First-principles data

As₄Te₃S₃ (Cm) by LDA → hole mass (harmonic mean over directions) 0.809 m_e
MgCd₂Hf₃N₆ (P31m) by AK13 → hole mass (harmonic mean over directions) 0.523 m_e
LuZnPO (C2/m) by PBEsol → hole mass (harmonic mean over directions) 0.340 m_e
SnPt2Se6 (P-31m), sheet, 2 layers by HSEsol (remark: doubtful) → hole mass (harmonic mean over directions) 0.997 m_e